Simulation summary

Crystal & System & Functional & Remark & Result \\
\hline
amorphous SiO2 with 4.1 OH per nm² & RuO4 adsorbed on a full inhibitor layer of trimethoxy(propyl)silane (bound by Si(nPr)(OMe)3 + H* → SiC5H13O2* + CH4O; 2.8 per nm²), less one molecule per cell,, 1.45 nm² cell & transition-state theory on HSE06-D3(BJ)//r2SCAN+rVV10 & not checked against measurements; one patch of a glass that a learned potential made; the slab has a lower form; with estimated vibrations & Arrhenius parameter E_a of molecular desorption at 250 °C 0.58 eV; log10 of the molecular desorption rate constant in s⁻¹ at 150 °C 8.5; log10 of the molecular desorption rate constant in s⁻¹ at 250 °C 9.8; log10 of the molecular desorption rate constant in s⁻¹ at 350 °C 10.7 \\
bare Pt(111) & HfCl4 adsorbed on a full inhibitor layer of acetylacetone (enol) (bound by Hacac → C5H7O2* + ½ H2; 2.4 per nm²), 1.67 nm² cell & transition-state theory on r2SCAN+rVV10 & not checked against measurements; with estimated vibrations & Arrhenius parameter E_a of molecular desorption at 250 °C 1.14 eV; base-10 logarithm of the Arrhenius A factor for non-dissociative desorption in s⁻¹ at 250 °C 17.2; log10 of the molecular desorption rate constant in s⁻¹ at 150 °C 3.6; log10 of the molecular desorption rate constant in s⁻¹ at 250 °C 6.2; log10 of the molecular desorption rate constant in s⁻¹ at 350 °C 8.0 \\
amorphous Al2O3 with 7.2 OH per nm² & MoO2Cl2 adsorbed on a full inhibitor layer of butylamine (bound by BuNH2 + OH* → C4H10N* + H2O; 3.6 per nm²), 1.11 nm² cell & transition-state theory on ωB97M-V//r2SCAN+rVV10 & not checked against measurements; one patch of a glass that a learned potential made; the slab has a lower form; with estimated vibrations & Arrhenius parameter E_a of molecular desorption at 400 °C 1.02 eV; log10 of the molecular desorption rate constant in s⁻¹ at 250 °C 7.9; log10 of the molecular desorption rate constant in s⁻¹ at 400 °C 10.1; log10 of the molecular desorption rate constant in s⁻¹ at 550 °C 11.5 \\
clean Cu(111) & acetylacetone (enol) adsorbed, 0.88 nm² cell & transition-state theory on rev-vdW-DF2//r2SCAN+rVV10 & this method missed its lab check on desorption & Arrhenius parameter E_a of molecular desorption at 250 °C 0.45 eV; log10 of the molecular desorption rate constant in s⁻¹ at 150 °C 11.1; log10 of the molecular desorption rate constant in s⁻¹ at 250 °C 12.2; log10 of the molecular desorption rate constant in s⁻¹ at 350 °C 12.8 \\
bare W(110) & Mo(CO)6 adsorbed on a full inhibitor layer of octylphosphonic acid (bound by OctPO3H2 → PC8H18O3* + ½ H2; 5.4 per nm²), 1.48 nm² cell & transition-state theory on optB88-vdW//r2SCAN+rVV10 & not checked against measurements; with estimated vibrations & Arrhenius parameter E_a of molecular desorption at 250 °C 0.60 eV; log10 of the molecular desorption rate constant in s⁻¹ at 150 °C 9.3; log10 of the molecular desorption rate constant in s⁻¹ at 250 °C 10.7; log10 of the molecular desorption rate constant in s⁻¹ at 350 °C 11.6 \\
a-Ta2O5 with a surface OH coverage of 4.7 per nm² & H2O adsorbed on a full inhibitor layer of trimethoxy(propyl)silane (bound by Si(nPr)(OMe)3 + H* → SiC5H13O2* + CH4O; 1.6 per nm²), 1.27 nm² cell & transition-state theory on HSE06-D3(BJ)//r2SCAN+rVV10 & r2SCAN+rVV10 missed its lab check on layers' densities and losses; one patch of a glass that a learned potential made; the slab has a lower form & Arrhenius parameter E_a of molecular desorption at 250 °C 0.41 eV; log10 of the molecular desorption rate constant in s⁻¹ at 150 °C 10.5; log10 of the molecular desorption rate constant in s⁻¹ at 250 °C 11.5; log10 of the molecular desorption rate constant in s⁻¹ at 350 °C 12.1; log10 of the molecular desorption rate constant in s⁻¹ at 450 °C 12.6 \\
clean Co(0001) & MoO2Br2 adsorbed, 0.84 nm² cell & transition-state theory on optB88-vdW//r2SCAN+rVV10 & not checked against measurements; the adsorbed molecule has a nearly broken bond & Arrhenius parameter E_a of molecular desorption at 250 °C 2.45 eV; log10 of the molecular desorption rate constant in s⁻¹ at 150 °C -11.8; log10 of the molecular desorption rate constant in s⁻¹ at 250 °C -6.2; log10 of the molecular desorption rate constant in s⁻¹ at 350 °C -2.4; log10 of the molecular desorption rate constant in s⁻¹ at 450 °C 0.3 \\
bare TiN(100) slab & tricarbonyl(2,3-dimethylbutadiene)ruthenium adsorbed on a full inhibitor layer of acetic acid (bound by AcOH → C2H3O2* + ½ H2; 5.6 per nm²), less one molecule per cell,, 1.78 nm² cell & transition-state theory on rev-vdW-DF2//r2SCAN+rVV10 & not checked against measurements; with estimated vibrations & Arrhenius parameter E_a of molecular desorption at 250 °C 0.94 eV; log10 of the molecular desorption rate constant in s⁻¹ at 150 °C 9.1; log10 of the molecular desorption rate constant in s⁻¹ at 250 °C 11.2; log10 of the molecular desorption rate constant in s⁻¹ at 350 °C 12.7 \\
amorphous Si3N4 surface with 4.3 NH2 nm⁻² and 4.3 NH nm⁻² & (1-ethyl-1,4-cyclohexadiene)(ethylbenzene)ruthenium adsorbed, 1.16 nm² cell & transition-state theory on r2SCAN+rVV10 & not checked against measurements; crowded by its periodic images; one patch of a glass that a learned potential made; the slab has a lower form & Arrhenius parameter E_a of molecular desorption at 250 °C 0.90 eV; base-10 logarithm of the Arrhenius A factor for non-dissociative desorption in s⁻¹ at 250 °C 18.2; log10 of the molecular desorption rate constant in s⁻¹ at 150 °C 7.4; log10 of the molecular desorption rate constant in s⁻¹ at 250 °C 9.5; log10 of the molecular desorption rate constant in s⁻¹ at 350 °C 10.8; log10 of the molecular desorption rate constant in s⁻¹ at 450 °C 11.8 \\
wurtzite CoO(0001) with 5.7 bridging OH per nm² (a model of cobalt's native oxide) & H2 adsorbed, 1.40 nm² cell & transition-state theory on HSE06-D3(BJ)//r2SCAN+rVV10 & not checked against measurements & Arrhenius parameter E_a of molecular desorption at 250 °C 0.03 eV; log10 of the molecular desorption rate constant in s⁻¹ at 150 °C 12.7; log10 of the molecular desorption rate constant in s⁻¹ at 250 °C 12.8; log10 of the molecular desorption rate constant in s⁻¹ at 350 °C 12.8; log10 of the molecular desorption rate constant in s⁻¹ at 450 °C 12.8 \\
a-HfO2 with a surface OH coverage of 6.7 per nm² & HfCl4 adsorbed on a full inhibitor layer of ethanethiol (bound by EtSH + OH* → C2H5S* + H2O; 3.3 per nm²), 1.19 nm² cell & transition-state theory on optB88-vdW//r2SCAN+rVV10 & not checked against measurements; one patch of a glass that a learned potential made; with estimated vibrations & Arrhenius parameter E_a of molecular desorption at 250 °C 1.36 eV; log10 of the molecular desorption rate constant in s⁻¹ at 150 °C 2.0; log10 of the molecular desorption rate constant in s⁻¹ at 250 °C 5.1; log10 of the molecular desorption rate constant in s⁻¹ at 350 °C 7.2 \\
a-InGaZnO4 with a surface OH coverage of 6.9 per nm² & bis(ethylcyclopentadienyl)ruthenium adsorbed on a full inhibitor layer of (dimethylamino)trimethylsilane (bound by SiMe3(NMe2) + H* → SiC3H9* + C2H7N; 3.4 per nm²), 1.16 nm² cell & transition-state theory on HSE06-D3(BJ)//r2SCAN+rVV10 & not checked against measurements; crowded by its periodic images; one patch of a glass that a learned potential made; the slab has a lower form; with estimated vibrations & Arrhenius parameter E_a of molecular desorption at 250 °C 0.66 eV; log10 of the molecular desorption rate constant in s⁻¹ at 150 °C 10.4; log10 of the molecular desorption rate constant in s⁻¹ at 250 °C 11.9; log10 of the molecular desorption rate constant in s⁻¹ at 350 °C 12.9 \\
hydroxylated (-111) surface of monoclinic ZrO2, with 4.5 bridging OH groups per nm² & H2O adsorbed on a full inhibitor layer of 3-hexyne (bound by hexyne + H* → C6H11*; 3.0 per nm²), 1.33 nm² cell & transition-state theory on ωB97M-V//r2SCAN+rVV10 & r2SCAN+rVV10 missed its lab check on layers' densities and losses & Arrhenius parameter E_a of molecular desorption at 250 °C 1.13 eV; log10 of the molecular desorption rate constant in s⁻¹ at 150 °C 3.4; log10 of the molecular desorption rate constant in s⁻¹ at 250 °C 6.0; log10 of the molecular desorption rate constant in s⁻¹ at 350 °C 7.7; log10 of the molecular desorption rate constant in s⁻¹ at 450 °C 9.0 \\
amorphous TiO2 with 4.1 OH per nm², carrying the product of O-H* + Ru(PhEt)(Et-chd) → O-Ru(PhEt)(Et-chd·H)* & H2 adsorbed, 1.46 nm² cell & transition-state theory on rev-vdW-DF2//r2SCAN+rVV10 & not checked against measurements; one patch of a glass that a learned potential made; the precursor's own reaction is doubtful & Arrhenius parameter E_a of molecular desorption at 250 °C 0.01 eV; log10 of the molecular desorption rate constant in s⁻¹ at 150 °C 12.5; log10 of the molecular desorption rate constant in s⁻¹ at 250 °C 12.6; log10 of the molecular desorption rate constant in s⁻¹ at 350 °C 12.6; log10 of the molecular desorption rate constant in s⁻¹ at 450 °C 12.5 \\
buckled-dimer p(2×2) phase of the clean Si0.5Ge0.5 (100) face & GeCl4 adsorbed, 1.22 nm² cell & transition-state theory on optB88-vdW//r2SCAN+rVV10 & not checked against measurements; one random arrangement of the alloy & Arrhenius parameter E_a of molecular desorption at 250 °C 0.48 eV; log10 of the molecular desorption rate constant in s⁻¹ at 150 °C 10.0; log10 of the molecular desorption rate constant in s⁻¹ at 250 °C 11.1; log10 of the molecular desorption rate constant in s⁻¹ at 350 °C 11.9; log10 of the molecular desorption rate constant in s⁻¹ at 450 °C 12.4 \\
model native oxide of Mo: a-MoO3, 4.1 OH nm⁻² & MoCl5 adsorbed on a full inhibitor layer of ethanol (bound by EtOH + OH* → C2H5O* + H2O; 3.4 per nm²), 1.46 nm² cell & transition-state theory on r2SCAN+rVV10 & not checked against measurements; one patch of a glass that a learned potential made; with estimated vibrations & Arrhenius parameter E_a of molecular desorption at 400 °C 1.48 eV; base-10 logarithm of the Arrhenius A factor for non-dissociative desorption in s⁻¹ at 400 °C 17.4; log10 of the molecular desorption rate constant in s⁻¹ at 250 °C 3.1; log10 of the molecular desorption rate constant in s⁻¹ at 400 °C 6.3; log10 of the molecular desorption rate constant in s⁻¹ at 550 °C 8.3 \\
clean Mo(110) & (diisopropylamino)silane adsorbed, 1.12 nm² cell & transition-state theory on r2SCAN+rVV10 & - & Arrhenius parameter E_a of molecular desorption at 250 °C 3.28 eV; base-10 logarithm of the Arrhenius A factor for non-dissociative desorption in s⁻¹ at 250 °C 18.6; log10 of the molecular desorption rate constant in s⁻¹ at 150 °C -20.5; log10 of the molecular desorption rate constant in s⁻¹ at 250 °C -13.0; log10 of the molecular desorption rate constant in s⁻¹ at 350 °C -8.0; log10 of the molecular desorption rate constant in s⁻¹ at 450 °C -4.3 \\
bare Ru(0001) & RuO4 adsorbed on a full inhibitor layer of butylamine (bound by BuNH2 → C4H10N* + ½ H2; 2.5 per nm²), less one molecule per cell,, 1.57 nm² cell & transition-state theory on rev-vdW-DF2//r2SCAN+rVV10 & not checked against measurements; a better pose may have been missed; the adsorbed precursor has a lower state, perhaps behind a barrier; with estimated vibrations & Arrhenius parameter E_a of molecular desorption at 250 °C 4.30 eV; log10 of the molecular desorption rate constant in s⁻¹ at 150 °C -33.5; log10 of the molecular desorption rate constant in s⁻¹ at 250 °C -23.7; log10 of the molecular desorption rate constant in s⁻¹ at 350 °C -17.0 \\
NiSi(010) (bare, space group Pnma, shortest axis b) & H2 adsorbed, 1.13 nm² cell & transition-state theory on r2SCAN+rVV10 & not checked against measurements; the slab has a lower form & Arrhenius parameter E_a of molecular desorption at 250 °C 0.24 eV; base-10 logarithm of the Arrhenius A factor for non-dissociative desorption in s⁻¹ at 250 °C 14.9; log10 of the molecular desorption rate constant in s⁻¹ at 150 °C 12.1; log10 of the molecular desorption rate constant in s⁻¹ at 250 °C 12.7; log10 of the molecular desorption rate constant in s⁻¹ at 350 °C 13.0 \\
dimerized Si(100)-(2×1) surface saturated with one Cl atom per dimer atom & GeH4 adsorbed, 1.18 nm² cell & transition-state theory on ωB97M-V//r2SCAN+rVV10 & not checked against measurements & Arrhenius parameter E_a of molecular desorption at 250 °C 0.05 eV; log10 of the molecular desorption rate constant in s⁻¹ at 150 °C 12.6; log10 of the molecular desorption rate constant in s⁻¹ at 250 °C 12.8; log10 of the molecular desorption rate constant in s⁻¹ at 350 °C 12.8; log10 of the molecular desorption rate constant in s⁻¹ at 450 °C 12.8 \\
Cu2O(100) surface bearing 5.6 bridging OH groups per nm², representing the native oxide of copper & bis(2,4-dimethylpentadienyl)ruthenium adsorbed, 1.43 nm² cell & transition-state theory on optB88-vdW//r2SCAN+rVV10 & not checked against measurements & Arrhenius parameter E_a of molecular desorption at 250 °C 0.90 eV; log10 of the molecular desorption rate constant in s⁻¹ at 150 °C 7.1; log10 of the molecular desorption rate constant in s⁻¹ at 250 °C 9.1; log10 of the molecular desorption rate constant in s⁻¹ at 350 °C 10.5; log10 of the molecular desorption rate constant in s⁻¹ at 450 °C 11.5 \\
clean Rh(111) & aniline adsorbed, 0.99 nm² cell & transition-state theory on r2SCAN+rVV10 & r2SCAN+rVV10's magnetism here may be an artefact & Arrhenius parameter E_a of molecular desorption at 250 °C 3.23 eV; base-10 logarithm of the Arrhenius A factor for non-dissociative desorption in s⁻¹ at 250 °C 19.8; log10 of the molecular desorption rate constant in s⁻¹ at 150 °C -18.6; log10 of the molecular desorption rate constant in s⁻¹ at 250 °C -11.2; log10 of the molecular desorption rate constant in s⁻¹ at 350 °C -6.3; log10 of the molecular desorption rate constant in s⁻¹ at 450 °C -2.7 \\
native-oxide model for ruthenium consisting of a disordered RuO2 layer on Ru(0001) with 3.8 OH per square nanometre & MoCl5 adsorbed, 1.57 nm² cell & transition-state theory on r2SCAN+rVV10 & not checked against measurements; includes a change of the surface's moments; includes a rearrangement of the surface; one patch of a glass that a learned potential made & Arrhenius parameter E_a of molecular desorption at 250 °C 2.59 eV; base-10 logarithm of the Arrhenius A factor for non-dissociative desorption in s⁻¹ at 250 °C 18.4; log10 of the molecular desorption rate constant in s⁻¹ at 150 °C -12.5; log10 of the molecular desorption rate constant in s⁻¹ at 250 °C -6.6; log10 of the molecular desorption rate constant in s⁻¹ at 350 °C -2.6; log10 of the molecular desorption rate constant in s⁻¹ at 450 °C 0.3 \\